DFT results

When the (102) surface of MoSi2 (I4/mmm) (outer planes as cut: Mo/Si/Si/Mo at depths of 0.0/0.4/0.8/1.2 Å, axes: 3.2 × 3.2 × 7.9 Å) is calculated with r²SCAN+rVV10//rev-vdW-DF2 (remark: not checked against measurements), the surface energy γ (at mid-range chemical potentials) is 3.35 J/m². When the reaction Ge2H6(g) → GeH3* + GeH3* (dissociative adsorption) at the two atoms of one dimer (bare Ge and bare Ge) on H-precovered Si0.75Ge0.25(001)-(2×1), reaction site excepted, under −1.0% epitaxial strain to match Si (2.36 nm² cell) is calculated with RPBE//r²SCAN+rVV10 (remark: r2SCAN+rVV10 missed its lab check on barriers; one random arrangement of the alloy), the surface reaction barrier from the adsorbed reactant, E_act is 0.74 eV, the transition-state energy relative to the separated reactants is 1.00 eV and the energetic span δE, max(E_j − E_i) with state j after state i is 1.00 eV. We ran r²SCAN on r²SCAN+rVV10 geometries on the reaction Si-CH3 + HCl → Si-Cl + CH4 of one molecule with one Si-CH3 bond in porous organosilicate glass (SiCOH) with a CH3:Si ratio of 2:3 (Si27C18O45H54 model) (at one 1.84 Å bond picked for a low product, with the attacked Si bonded to 3 O and 1 C, and the leaving C to 3 H and 1 Si at angles of 110°, 111° and 111° to the bond) (remark: the same calculation in r2SCAN+rVV10 missed its lab check on reaction energies; the glass is a bond-switching model) and found that its ΔE_r (free gas + empty glass → reacted glass + free gaseous byproduct, < 0 if favorable) is -1.10 eV. When N interstitial migration in hexagonal Ru (elemental ruthenium) (P63/mmc) (at the highest saddle for diffusion along [001], N next to 3 Ru) is calculated with r2SCAN, the closest N-Ru contact is 1.82 Å, the distance from N to the nearest ideal Ru lattice site is 1.56 Å and the jump length λ of the nitrogen atom is 2.13 Å. When gaseous Mg(NH2)(NEtMe) (name: amido(ethylmethylamido)magnesium) is calculated with ωB97M-V//ωB97X-D3(BJ) (remark: not checked against measurements), the first vertical ionization energy is 7.39 eV, the IP_ad is 7.13 eV, the electron affinity (adiabatic) is 0.11 eV and the anion VDE is 0.71 eV. When an O atom (neighbours Zn at 2.00 Å (which has 4 O), Zn at 2.01 Å (5 O), In at 2.17 Å (5 O), Zn at 2.20 Å (5 O)) in amorphous In-Zn oxide (In:Zn = 1:3) (defect-free, quenched sample 2, 1 eV broadening, energy scale calibrated to ZnO's measured peak) is calculated with r²SCAN with a full core hole (remark: such values missed their lab check; a learned potential made the glass), the O K-edge onset energy (σ = 0.25 Mb) is 531.46 eV, the centroid energy of the O K-edge absorption spectrum between 528 and 548 eV is 538.15 eV, the position of the 1st of 3 absorption peaks at the O K edge is 533.9 eV, the O K-edge NEXAFS peak energy (2nd peak out of 3) is 536.7 eV and the E_peak (O K-edge absorption, peak 3 of 3) is 543.4 eV. When the etch step HBr(g) → Br (on 1 Mo) + H (on 2 Mo) (HBr splitting its H-Br bond, starting over Mo and S) on monolayer MoS2, with one top S in 16 missing (1.40 nm² cell) is calculated with r²SCAN+rVV10 (remark: not checked against measurements), the forward activation barrier starting from the adsorbed reactant is 0.54 eV, the transition-state energy relative to the separated reactants is 0.27 eV, the transition-state energy relative to the final state, E_TS − E_FS is 0.47 eV and the highest overall barrier between any state and a later state on the energy profile is 0.54 eV. We ran r2SCAN on the Ru-rich APB on (1 1 1) with R = 1/2[1 -1 1] in CsCl-type RuAl and found that its excess volume per area (against the perfect crystal with as many atoms) is 0.16 Å, its nearest-neighbour Al–Al spacing (minimum) is 2.82 Å, its smallest distance between an aluminum atom and any ruthenium atom is 2.53 Å and its nearest-neighbour Ru–Ru spacing (minimum) is 2.61 Å. When Si vacancy in Ni3Si (Pm-3m) is calculated with r2SCAN (remark: this method missed its lab check on diffusion in compounds; uses lower magnetic states in which it wasn't relaxed), the diffusion energy barrier is 2.30 eV and the sum of defect formation energy and migration barrier, stoichiometric crystal at 300 °C is 4.33 eV. We ran ωB97X-D3(BJ) on gaseous TaH2⁺ (triplet, cation of: tantalum dihydride) and found that its q_Hirshfeld(Ta) is 1.10 e, its Hirshfeld charge q(H) per atom is -0.05 e, its Hirshfeld spin density on Ta is 1.99 and its Hirshfeld spin density on each hydrogen atom is 0.01. We ran B2GP-PLYP-D3(BJ)//ωB97X-D3(BJ) on the gas-phase dissociative ionization e⁻ + CrO2F → CrOF + O⁺ + 2 e⁻ (remark: not checked against measurements; the double hybrid and the other functionals disagree; spin-contaminated) and found that its thermochemical reaction threshold ΔE(0 K) is 17.30 eV. When a Ga atom (neighbours O at 1.93, 1.96, 1.98 and 2.04 Å; nearest metal Ga at 2.81 Å; 1.82 Å from the defect) with the most spin in its sphere at an O vacancy (charge +1; the missing O was bonded to 1 In, 2 Ga and 1 Zn; nearest metals Ga at 1.8 Å, In at 2.3 Å, Zn at 2.7 Å, Ga at 2.8 Å and Zn at 3.2 Å) in non-crystalline In–Ga–Zn oxide with [In]:[Ga]:[Zn] = 1:4:1 is calculated with LAK on r²SCAN geometries (remark: not checked against measurements; a learned potential made the glass; the isotropic part lacks core polarization; this form is never the stable one in HSE06), the ⁶⁹Ga isotropic hyperfine coupling constant is 1852 MHz, the smallest-magnitude principal value of the ⁶⁹Ga hyperfine tensor is 1789 MHz, the principal ⁶⁹Ga HFCC (middle in magnitude) is 1790 MHz and the ⁶⁹Ga hyperfine principal value (largest in magnitude) is 1978 MHz.